DFT results

[r2SCAN+rVV10] amorphous Al2O3 with 7.2 OH/nm², reaction AsH3 → AsH2* + H*, 1.11 nm² supercell (remark: not checked against measurements; one patch of a glass that a learned potential made; the slab has a lower form): ΔE, separated reactants → adsorbed products = 1.40 eV
[RPBE on rescaled rev-vdW-DF2 geometries] Mo in place of one Rh atom 0.8 Å below the Si-terminated MnP-type RhSi(011) surface, axes b < a < c (remark: the same calculation in rev-vdW-DF2 missed its lab check on pure metals): substitution energy of Mo for Rh relative to bulk Mo and bulk Rh = 2.29 eV, impurity segregation energy, E(this site) − E(same site type 3.3 Å deep) = 0.39 eV
[LAK on r2SCAN geometries] a-InGaZnO4, O atom (bonded to 2 In and 2 Ga; 3.29 Å from the defect) at interstitial H (charge -1; as H on metal; nearest metals Ga at 1.8 Å, In at 2.0 Å, Ga at 2.9 Å, In at 2.9 Å and In at 3.0 Å) (remark: such values missed their lab check; a learned potential made the glass; usually not the lowest form at this charge): ¹⁷O NMR quadrupolar coupling parameter C_Q = 1.45 MHz
[hybrid DFT (HSE06)] polar o-phase ZrO2 (Pca2_1) doped with La on 6.25% of cation sites, with 1.56% of the O sites vacant for charge compensation and a further 3.12% vacant uncompensated, cell and ions relaxed to zero stress, single Zr30La2O61 SQS cell (remark: not checked against measurements): a = 5.286 Å, cell length b = 5.083 Å, unit-cell dimension along the c axis = 5.117 Å
[hybrid DFT (HSE06)] diamond cubic silicon, C_i-C_Si pair, charge 0, spin 1, about D2d symmetry, nucleus: Si with 4 Si at 2.34 to 2.36 Å, 3.95 Å from the atom with the most spin, mean of 4 alike (remark: the isotropic part lacks core polarization): weakest principal silicon-29 hyperfine coupling = 1.04 MHz, ²⁹Si principal hyperfine coupling constant (intermediate in magnitude) = 1.45 MHz, silicon-29 hyperfine interaction along the principal axis of strongest coupling = 1.61 MHz
[DFT (r2SCAN)] monoclinic hafnium oxide in P2_1/c, Ag_i center, charge +1, atom: O with 3 Hf at 2.12 to 2.19 Å and 1 Ag at 2.13 Å, 2.1 Å from the defect: ground-state partial charge on oxygen from Bader analysis = -1.25 e, O Bader charge variation ΔQ with respect to the perfect lattice = 0.04 e
[PBE0-D3(BJ)//ωB97X-D3(BJ)] appearance of O⁺ from gaseous ZrOBr under electron impact (co-products: ZrBr + 2 e⁻) (remark: not checked against measurements; a ground state's spin is unsure): thermochemical reaction threshold ΔE(0 K) = 21.46 eV
[HISS + transition-state theory with r2SCAN prefactors] interstitial H in amorphous In-Ga-Zn oxide (In:Ga:Zn = 2:1:2) (remark: a learned potential made the glass; the activation energy is too high, to judge by measurements): standard deviation over samples of E_a for defect diffusion, charge state +1, T from 100 to 400 °C = 0.24 eV